* amorphous InGaZnO4 (cooled at 3 K/ps), Zn atom (bonded to 4 O; to 5 O without the defect; 2.55 Å from the defect) at an O vacancy holding two H (charge +2; as one H on metal and a hydroxyl; the missing O was bonded to 3 In and 1 Zn; nearest metals In at 2.1 Å, In at 2.1 Å, In at 2.6 Å, Zn at 2.7 Å and Ga at 3.2 Å): HSE06 on r²SCAN geometries (remark: such values missed their lab check; a learned potential made the glass) ⁶⁷Zn NQCC (C_Q) 26.4 MHz